Task: estimate the r2SCAN+rVV10 result for amorphous HfO$_2$-La$_2$O$_3$-TiO$_2$ (23.5 mol% TiO$_2$ and 11.7 mol% La$_2$O$_3$, balance HfO$_2$) (remark: a learned potential made the glass).
Answer: harmonic c$_V$ at 500 K 0.374 J/g·K and harmonic c$_V$ at 600 K 0.386 J/g·K

Task: estimate the r2SCAN+rVV10 result for amorphous Al$_2$O$_3$-SiO$_2$-TiO$_2$ (25.2 mol% SiO$_2$ and 17.3 mol% TiO$_2$, balance Al$_2$O$_3$) (remark: a learned potential made the glass; this method failed its lab check; its conductivities tend to be low).
Answer: AF thermal conductivity at 100 K 0.511 W/(m K), AF thermal conductivity at 150 K 0.787 W/(m K), AF thermal conductivity at 200 K 0.996 W/(m K), AF thermal conductivity at 250 K 1.15 W/(m K), AF thermal conductivity at 400 K 1.41 W/(m K) and AF thermal conductivity at 500 K 1.50 W/(m K)

Q: What does r2SCAN+rVV10 give for amorphous Al$_{0.93}$Hf$_{0.07}$O$_{1.535}$ (remark: a learned potential made the glass; this method failed its lab check; its conductivities tend to be low)?
A: The AF thermal conductivity at 600 K is 1.70 W/(m K).

Q: What does r2SCAN+rVV10 give for amorphous Si$_{0.7}$Al$_{0.3}$O$_x$N$_y$ (N/(N+O) = 0.67) (remark: a learned potential made the glass)?
A: The Cahill-Watson-Pohl minimum thermal conductivity at room temperature is 1.5 W/(m K), the Cahill minimum lattice thermal conductivity κ$_{min}$ at high temperature is 2.1 W/(m K), the longitudinal wave velocity is 9.05 km s⁻¹ and the shear sound velocity is 5.20 km s⁻¹.